DFT results

Ge4S2SeTe [P21/m], (010) surface, 9.8 Å film | DFT-HSE06 | electron affinity χ 3.98 eV
VTaO₅ [P4/n], (100) facet, 10.2 Å thick film | DFT-r2SCAN (remark: doubtful: the cell's symmetry or starting geometry may have kept it from a lower structure) | electron affinity χ 5.76 eV
PbCdO₃ [R3̄], (101̄1) facet, 9.3 Å thick film | DFT (LDA) | electron affinity χ 6.37 eV
InCd₂CuS₄ [I4̄2m], (100) facet, 5.6 Å thick film | DFT-r2SCAN | electron affinity χ 3.77 eV
AlGeO₃ [P3̄1m], (112̄0) facet, 9.7 Å thick film | DFT-HSE06 | electron affinity χ 4.61 eV
HgCaSrP₂ [Cmc2₁], (100) facet, 8.5 Å thick film | DFT-PBEsol | electron affinity χ 3.22 eV
Al₄InAs₃Sb₂ [Imm2], (010) facet, 8.4 Å thick film | DFT-HSE06 | electron affinity χ 3.93 eV
Al₅P₃Sb₂ [Imm2], (100) facet, 4.1 Å thick film | DFT-HSE06 | electron affinity χ 3.49 eV